First-principles data

Calculations on complex of one Si atom on an Pd site and one Pd vacancy in Pd2Si (space group P-62m, hexagonal) with RPBE (remark: the same calculation in r2SCAN missed its lab check on diffusion in compounds; its lowest form is 2 × Pd vacancy plus Si interstitial; a lower path may exist; may not be converged with the cell's size; the crystal distorts easily, so it may depend on the cell) yield a basal-plane diffusion activation energy Q, E_f + E_m, stoichiometric composition at 300 °C of 3.05 eV.
With transition-state theory on rev-vdW-DF2//r²SCAN+rVV10 (no better than guessing on published processes), we obtain for the initial uptake of (ethylcyclopentadienyl)(pyrrolyl)ruthenium with no inhibitor on bare (001)-oriented C54 TiSi2 compared to amorphous SiO2 having 4.1 OH sites per square nanometer (p_precursor = 10 Pa) (remark: this method missed its lab check on sticking probabilities; first steps on ideal surfaces, not a film's selectivity; one patch of a glass that a learned potential made; the slab has a lower form; this approach missed its lab check on selectivity; uptake on SiO2 is rough; uptake on TiSi2(001) may be too high) a decades of uptake selectivity, TiSi2(001) over SiO2, at 250 °C of 5.6 and a decades of uptake selectivity, TiSi2(001) over SiO2, at 350 °C of 4.8.